crystal  symmetry  method  In–N distance to the 4 nearest N neighbors [Å]
wurtzite InN  P63mc  GGA-PBEsol  2.16